Simulation summary

HSE06 run on orthorhombic perovskite SmRhO3 finished: calculated band gap = 2.4 eV
HSE06 run on TaWMo, thin (100)-oriented layer, approximately 13 Å thick, with Co on the outermost Mo sites finished: calculated band gap = 0.0 eV
r2SCAN run on Ge2Si [Cmc21], (100) slab, 11.8 Å slab, dangling bonds saturated with H finished: calculated band gap = 1.2 eV
HSE03+SOC run on CaMgGe [Pnma], (100) slab, slab thickness = 14.8 Å finished: calculated band gap = 0.3 eV
CAM-B3LYP run on Rb4K4Ag4As3P [Cm] finished: calculated band gap = 4.2 eV
HSEsol run on beta-SrHN, (110) slab, slab thickness = 10.4 Å finished: calculated band gap = 2.3 eV
LDA run on Ag3Cu4 [I4/mmm], (100) surface, 7.1 Å film finished: calculated band gap = 0.0 eV
HSE06 run on Mg2Pt4Pd2B, thin (101)-oriented layer, ≈9-Å-thick layer, film plane {111} in the underlying cubic frame finished: calculated band gap = 0.0 eV
HSE06 run on Hf3ZrC2N2 [C2/m], (010) slab, slab thickness = 8.1 Å finished: calculated band gap = 0.0 eV
HSE12 run on BeCd3S2Te2 [R3m] finished: calculated band gap = 1.3 eV
HSE06 run on Ta4NbMo5 [P4/mmm], (110) slab, slab thickness = 9.0 Å finished: calculated band gap = 0.0 eV
MS-PBEl run on KIrS2 [P-3m1], (11-20) surface, 11.0 Å film finished: calculated band gap = 0.6 eV
PBEsol+DMFT run on IrRhAl4 [C2/m] finished: calculated band gap = 0.0 eV
PBEsol run on Rb2CaBr4 [C2/m] finished: calculated band gap = 4.1 eV
r2SCAN run on Ti3Zn2O [P4132], (001) slab, slab thickness = 5.1 Å finished: calculated band gap = 0.0 eV
HSE06 run on YZrZn2 [P4/mmm], (110) slab, slab thickness = 7.2 Å finished: calculated band gap = 0.0 eV
HISS run on MgCd2ZnSe4 [P3m1], (11-20) slab, slab thickness = 4.2 Å finished: calculated band gap = 3.7 eV
r2SCAN run on Zn4HgSeTe4 [Cm] finished: calculated band gap = 0.4 eV
r²SCAN+D3(BJ) run on NbSiSe [P4/nmm] finished: calculated band gap = 0.0 eV
AK13 run on Ba3AlInO6 [Cmcm] finished: calculated band gap = 2.4 eV
PBEsol run on Rb2SiH5F [I4mm], (100) slab, slab thickness = 11.4 Å finished: calculated band gap = 2.6 eV
HSE06 run on V3Mo [Cmcm] finished: calculated band gap = 0.0 eV
HISS run on BaMgAg2In [I-4m2], (100) slab, slab thickness = 9.0 Å finished: calculated band gap = 0.0 eV
optB86b-vdW run on WSnS4 [Pmmn], two-dimensional (2D) nanosheet, 4 monolayers finished: calculated band gap = 0.0 eV